r²SCAN+rVV10 on rescaled r²SCAN geometries run on NbB2 (niobium diboride) (space group P6/mmm), fluorine trapped by the niobium vacancy (remark: not checked against measurements; the real crystal is probably full of vacancies, unlike this ideal one) finished: log₁₀(N_vac/N_host) for a trapped F fraction of 0.5 at T = 100 °C = -47.6, log₁₀(N_vac/N_host) for a trapped F fraction of 0.5 at T = 400 °C = -26.8, log₁₀(N_vac/N_host) for a trapped F fraction of 0.5 at T = 800 °C = -17.1